Simulation summary

Q: What does r2SCAN+U give for tetragonal Cu₅O₄ in #127?
A: The net moment is 0.0 μB/atom.

Q: What does r2SCAN+U give for CoGaNbO6 in P2/c?
A: The largest atomic moment is 1.05 μB, the magnetisation is 0.00 T and the lead of parallel spins over the best other order is -18 meV per magnetic atom.

Task: estimate the G0W0 with the Bethe-Salpeter equation (from r2SCAN) result for Ba3SrY2Sb2O12 in R3.
Answer: calculated optical gap by G0W0 and the Bethe-Salpeter equation 5.85 eV and calculated binding energy of the exciton that the optical gap counts 0.60 eV

Task: estimate the r²SCAN result for trigonal NaNb₆Se₈ in #147.
Answer: shear modulus 51 GPa and Young's modulus 126 GPa

Task: estimate the r2SCAN+U result for monoclinic VP₂O₆ in #15.
Answer: volume 12 Å³/atom

Q: What does r²SCAN give for monoclinic U₃N₅ in #14?
A: The energy of formation is -1.7 eV/atom.

Q: What does r2SCAN+rVV10 give for tetragonal CuZnSiPSe₂ in #122?
A: The volume is 20 Å³/atom.

Task: estimate the r2SCAN+U result for orthorhombic FeMoO₃ in #62.
Answer: bulk modulus 158 GPa

Task: estimate the rev-vdW-DF2 result for trigonal GaSnSe₂ in #156.
Answer: volume 28 Å³/atom

Q: What does r2SCAN+U give for NiCr3O6 in I41/amd (remark: the magnetic order is undecided)?
A: The largest atomic moment is 2.31 μB, the magnetisation is 0.65 T, the size of the spin polarisation at Fermi level is 100 % and the lead of parallel spins over the best other order is -34 meV per magnetic atom.

Q: What does r²SCAN give for monoclinic GeReO₄ in #12?
A: The energy of formation is -1.7 eV/atom.

Q: What does HSE06 give for NaLiS in P-62m?
A: The calculated least direct gap is 4.21 eV.

Task: estimate the r²SCAN result for ZrTi2Si in I4/mmm.
Answer: largest atomic moment 0.70 μB, magnetisation 0.00 T, size of the spin polarisation at Fermi level 0.00 % and lead of parallel spins over the best other order -12 meV per magnetic atom

Q: What does r²SCAN give for trigonal Ba₂RuO₆ in #164?
A: The volume is 14 Å³/atom.

Task: estimate the r2SCAN+U result for NaCuNi3O8 in R-3m (no spin).
Answer: energy of formation -0.9 eV/atom

Q: What does r2SCAN+rVV10 give for TiSbSe3 in Pnma?
A: The volume is 24 Å³/atom.

Q: What does r²SCAN give for the monoclinic AgGaS₂ (100) surface in #10?
A: The ionization energy is 5.4 eV.

Q: What does r2SCAN+U give for MnRhZrO5 in P21/c (remark: the magnetic order is undecided)?
A: The net moment is 0.5 μB/atom.

Q: What does r²SCAN give for tetragonal MnCo₃H in #107?
A: The energy of formation is 0.1 eV/atom.

Q: What does r²SCAN give for monoclinic Li₄Cu₅O₁₀ in #12?
A: The density is 4.59 g/cm³, the energy above competing phases is 81 meV/atom and the cohesive energy is 3.93 eV/atom.

Q: What does r²SCAN give for orthorhombic Mn₂C in #58?
A: The shear modulus is 81 GPa and the Young's modulus is 205 GPa.

Task: estimate the HSE06 result for triclinic Cs(N₂O₃)(NO₃) in #1.
Answer: calculated least direct gap 3.22 eV and calculated band gap with spin-orbit coupling 3.22 eV

Task: estimate the HSE06 result for α-FePO₄ in #152.
Answer: calculated least direct gap 4.25 eV and density 2.86 g/cm³
In the lab, it shows a density of 3.05 g/cm³ (α).

Task: estimate the r2SCAN+U result for V2SiO4 in Pnma (remark: the magnetic order is undecided).
Answer: largest atomic moment 2.27 μB, magnetisation 0.00 T and lead of parallel spins over the best other order -66.8 meV per magnetic atom